Calculated properties

Li4Al3GaO8 (P1) / PBEsol / calculated band gap 4.45 eV